{"compound": "reaction SiHCl3* → SiCl3* + H* on Si-terminated IrSi(011) (axes b < a < c) precovered with 3.8 PF3 per nm²", "system": "A = 1.57 nm²", "method": "harmonic transition-state theory on RPBE//rev-vdW-DF2", "remark": "may be too fast, as any rise to the separated fragments isn't counted; the reactant is unbound in this method, so this means little", "log10 of the forward rate constant in s⁻¹ at 200 °C": -3.0, "log10 of the forward rate constant in s⁻¹ at 300 °C": -0.6, "log10 of the forward rate constant in s⁻¹ at 400 °C": 1.2}